Computed values

With r²SCAN, we obtain for RuZn<sub>8</sub>Mg<sub>31</sub>O<sub>40</sub> in P4/mmm, #123 a heat of formation of -2.62 eV atom⁻¹.
With HSE06 with spin-orbit coupling where it matters, at 300 K, we obtain for Be<sub>4</sub>Mg<sub>3</sub>Te<sub>7</sub> in C2, #5 a hole density-of-states effective mass (HSE06) of 0.62 m_0.